- Ru4NbTa3Sb4 in P-43m, cubic: HSE06 (remark: doubtful: it includes the strain energy of another functional's geometry) energy of mixing from TaRuSb and NbRuSb in the F-43m structure -1.078 meV/atom